First-principles data

ScCuZn3 (space group P21/m, #11) was studied in DFT (r2SCAN), where its theoretical band gap equals 0.00 eV. BaBi2S4 (space group Cmcm) was studied in hybrid DFT (HSE06), where its theoretical band gap equals 1.46 eV.